Simulation summary

Compound  Space group  Functional  Direct absorption onset at α = 1 μm⁻¹ [eV]  Calculated absorption onset relative to the band gap [eV]  Direct absorption onset at α = 10 μm⁻¹ [eV]  Direct absorption coefficient at 589 nm [per μm]  Ideal solar cell efficiency for a 0.5 μm thick absorber with direct absorption only [%]
ZrSnCl6  R-3  r²SCAN+rVV10 shifted to the HSE06 gap  3.19  0.10  3.28  0.00  2.8